At the r2SCAN meta-GGA level, SmPd3Al9 (space group R32, no. 155) shows a heat of formation of -0.67 eV per atom.

At the r2SCAN meta-GGA level, Ta3C2 (space group P4/nmm, no. 129) shows a heat of formation of -0.57 eV per atom.

According to r2SCAN+rVV10, TiSeF8 (space group P2_1/c, no. 14) has a heat of formation of -2.77 eV per atom.

According to r2SCAN meta-GGA, BaRuF5 (space group P2_1/c, no. 14) has a heat of formation of -2.91 eV per atom.

According to r2SCAN meta-GGA, LaYIrO5 (space group C2/m, no. 12) has a heat of formation of -2.72 eV per atom.

According to r2SCAN meta-GGA, Mn3Ga2Ge (space group Amm2, no. 38) has a heat of formation of -0.09 eV per atom.

At the r2SCAN+rVV10 level, GeIr2O7 (space group Pnma, no. 62) shows a heat of formation of -1.02 eV per atom.

At the r2SCAN+rVV10 level, CuTiO2(TeO3) (space group Pna2_1, no. 33) shows a heat of formation of -1.85 eV per atom.

At the r2SCAN+rVV10 level, Ag2Cd (space group Cmcm, no. 63) (spin polarisation off) shows a heat of formation of -0.06 eV per atom.

At the r2SCAN+U level, NiMo2O6 (space group C2/m) shows a heat of formation of -1.74 eV per atom.

According to r2SCAN+rVV10, CuInSn2SiN4 (space group P2_1/c, no. 14) has a heat of formation of -0.25 eV per atom.

At the r2SCAN meta-GGA level, Y4RuTe (space group Pnma) shows a heat of formation of -0.70 eV per atom.